* orthorhombic gallium(III) selenide (Imm2), Al on the Ga site (AlGa), 1 in 18: DFT (PBEsol) substitution energy -0.60 eV
* Al$_{8}$Cd$_{2}$As$_{7}$PS$_{2}$ (Pm): r2SCAN meta-GGA effective mass of electrons 0.34 mₑ
* Pt2SeSO8 (Amm2, #38): r2SCAN meta-GGA mean atomic volume 11.9 Å^3/atom
* Sn$_{3}$Ge$_{3}$Se$_{5}$Te (P3m1), neutral antisite Ge on the Sn sublattice (GeSn) (site 2 of 3), 36-atom cell, from the pure elements: HSE06 hybrid DFT (remark: doubtful: it includes the strain energy of another functional's geometry) ΔE$_{f}$ 0.29 eV
* Ti12Al2SnPb (P3m1): PET-OMAD-S (machine-learned potential) maximum zone-centre vibrational frequency of the computational cell 313.7 1/cm, Ti$_{6}$AlSn–Ti$_{6}$AlPb mixing energy (P$\bar{3}$m1 endmembers as reference) 0.524 meV atom⁻¹
* chromium diarsenide (C2/m): SevenNet-0 (machine-learned potential) mean atomic volume 15.5 Å^3/atom
* BaLi$_{2}$AsP (Fmm2): DFT (PBEsol) D$_{calc}$ 4.150 g/cm3, average nearest-neighbour interatomic distance 2.681 angstrom, mean As–neighbor distance (5 nearest neighbors) 2.596 angstrom, mean P–neighbor distance (5 nearest neighbors) 2.564 angstrom
* Ge5Si11 (P3m1), neutral Ge vacancy (site 2 of 5), 64-atom cell, Si-rich: HSE06 hybrid DFT (remark: doubtful: it includes the strain energy of another functional's geometry) ΔE$_{f}$ 3.08 eV
* Y2ZrP3 (I4/mmm), neutral Zr interstitial, 30-atom cell, from the pure elements: DFT-LDA (remark: doubtful: it includes the strain energy of another functional's geometry) ΔE$_{f}$ 2.24 eV
* PdPt$_{3}$Cu$_{2}$Al$_{2}$ intermetallic (Fmm2): PET-OMAD-S (machine-learned potential) mean atomic volume 13.6 Å^3/atom
* WPt$_{12}$ intermetallic (Im$\bar{3}$): r2SCAN meta-GGA average DOS within approximately ±0.4 eV of the Fermi level 1.024 states/eV per atom
* barium iron oxide (Ba$_{3}$FeO$_{4}$) (R$\bar{3}$c), neutral O vacancy (VO) (next to 1 Fe), 32-atom cell: HSE06 hybrid DFT theoretical largest gap near E$_{F}$ 1.488 eV, theoretical ε(lowest unoccupied) − ε(highest occupied) 0.697 eV, net spin magnetic moment per cell 14 μ_B, max. atomic spin moment m$_{s}$ 3.340 μ_B
* double perovskite MoCaSr$_{2}$O$_{6}$, Ag on the Ca site (AgCa), 1 in 4: RS-DDH theoretical ε(lowest unoccupied) − ε(highest occupied) 1.699 eV, net spin magnetic moment per cell 1 μ_B, max. atomic spin moment m$_{s}$ 0.505 μ_B
* MgMnZn$_{6}$ intermetallic (Amm2), (0 1 0) surface, 4.1 Å film: BEEF-vdW average DOS within approximately ±0.2 eV of the Fermi level 0.440 states/eV per atom, max. atomic spin moment m$_{s}$ 3.200 μ_B
* Rb4GaI5 (I4): DFT (PBEsol) (remark: without LO-TO splitting) highest phonon wavenumber at q = 0 (without LO–TO splitting) 95 1/cm
* Y2Pt3PdGa4 (C222), Al substituting for Ga (site 2 of 3), 1 in 12: r2SCAN meta-GGA cell length a 5.837 angstrom, b-axis lattice constant 5.848 angstrom, lattice constant c 10.71 angstrom, average distance from the dopant site to its 4 nearest neighbors 2.525 angstrom, relative change in volume per atom -0.070 %
* RhAg8 (I4/mmm): vdW-DF2 (remark: doubtful: it includes the strain energy of another functional's geometry) heat of formation 0.17 eV/atom
* TiMoCu intermetallic (P4/nmm): r2SCAN meta-GGA cell length a 3.136 angstrom, lattice constant c 8.834 angstrom, D$_{calc}$ 7.928 g/cm3, average nearest-neighbour interatomic distance 2.624 angstrom, minimum distance between any two atoms 2.552 angstrom
* indium gallium aluminum antimonide (InGa$_{2}$AlSb$_{4}$) (I$\bar{4}$2m), Si on the Al site (SiAl), 1 in 5: DFT-LDA theoretical ε(lowest unoccupied) − ε(highest occupied) 0.000 eV
* Ag$_{2}$Cu$_{2}$Al intermetallic (P3m1): EAM (force field) bulk modulus 110 GPa
* NbPt$_{2}$Pd$_{6}$ intermetallic (C2/m), (0 0 1) surface, 17.7 Å film: HISS electron work function 5.00 eV
* PtTaS$_{2}$Se$_{2}$ (P3m1), neutral antisite Pt on the Ta sublattice (PtTa), 24-atom cell, from the pure elements: MACE-MPA-0 (machine-learned potential) (remark: doubtful: it includes the strain energy of another functional's geometry) ΔE$_{f}$ 1.84 eV
* SnZnAg$_{2}$S$_{3}$Te (P1), Se on the S site (SeS) (site 2 of 2), 1 in 15: r2SCAN meta-GGA theoretical largest gap near E$_{F}$ 0.330 eV, theoretical ε(lowest unoccupied) − ε(highest occupied) 0.330 eV
* BeLiNaGeSe$_{4}$ (I$\bar{4}$): WC (remark: doubtful: it includes the strain energy of another functional's geometry) Na$_{2}$BeGeSe$_{4}$–Li$_{2}$BeGeSe$_{4}$ mixing energy (I$\bar{4}$ endmembers as reference) 4.128 meV atom⁻¹